Calculated properties

With harmonic transition-state theory on RPBE//rev-vdW-DF2, we obtain for the elementary step CH3CH2I* ⟶ CH3CHI* + H* on a Ru(0001) surface precovered with trimethylenemethane, C(CH2)3, at 2.9 nm⁻² (1.02 nm² cell, tmm: trimethylenemethane) (remark: further bonds break past the saddle; the reactant is unbound in this method, so this means little) a log10 of the forward rate constant in s⁻¹ at 200 °C of -18.8, a log10 of the forward rate constant in s⁻¹ at 300 °C of -13.6 and a log10 of the forward rate constant in s⁻¹ at 400 °C of -9.8.